rhombohedral BaCa2CdSnZn2 (R3m) / PET-OMAD-S (machine-learned potential) (remark: without LO-TO splitting) / highest optical phonon frequency at Γ 202 cm-1
orthorhombic CuNiRu (Imm2), 10 GPa / DFT (r2SCAN) / average DOS within approximately ±0.2 eV of the Fermi level 1.310 states/eV per atom / mean magnitude of the group velocity on the Fermi surface 2.217 10⁵ m/s
rhombohedral C3PV6 (R3) / DFT (PBEsol) / calculated VBM–CBM gap 0.00 eV
monoclinic C2N2Te4 (P21/c) / N12 / CBM effective mass 1.03 m_e
InB3N4 (Cm) / DFT (r2SCAN) / average volume per atom 10.3 A^3/atom
rhombohedral In4SSeTe2 (R3m), (0001) biaxial strain, ε = +0.75% / HSE06+D3 / calculated VBM–CBM gap 0.87 eV
monoclinic AgGaSe3Zn (Cm) / hybrid DFT (HSE06) / average volume per atom 24.5 A^3/atom
orthorhombic Al2B3N7Sc2 (Imm2), at the lattice parameters of Ga2Al2B3N7 / r2SCAN+rVV10 (remark: doubtful) / hole effective mass m_h* harmonically averaged over directions 1.738 m_e
trigonal Co3Fe3Pd2 (P3m1) / HSE03 / average DOS within approximately ±0.2 eV of the Fermi level 0.437 states/eV per atom / near-E_F spin polarization -48.43 % / maximum site-projected spin moment 3.306 Bohr magnetons
tetragonal Ga4MnNi (P4/mmm), at the lattice parameters of MnNiSi4 / DFT-LDA / magnetization M 0.29 μB per atom
BaTl2O4 (Cmcm) / DFT (r2SCAN) / maximum distance from Ba to its first-shell neighbors 2.994 angstrom
paratellurite (tellurium dioxide), (001) biaxial strain, ε = +2% / HSE06+BSE / 50th-percentile optical transition energy 5.676 eV